Calculated properties

At the r²SCAN+rVV10 level, C19H15N3O3 (P-1) shows a calculated E_gap of 2.5 eV.
At the GW (G0W0@r²SCAN) level, LiGaRh4O8 (F-43m) shows a calculated E_gap of 2.2 eV.
At the r2SCAN level, Ba3NiSn4 (Pmmn) shows a calculated E_gap of 0.0 eV.
According to HSE06, TiHSeCl (R3m) has a calculated E_gap of 2.0 eV.
According to HSE06, NaCoMnSe3 (P2_1/m) has a calculated E_gap of 0.6 eV.
At the HSE06 level, YPd3Au9 (C2/m) shows a calculated E_gap of 0.0 eV.
According to HSE06, Bi2PdF8 (C2/m) has a calculated E_gap of 3.7 eV.
According to HSE06, BaSr2Hf2O7 (I4/mmm) has a calculated E_gap of 5.2 eV.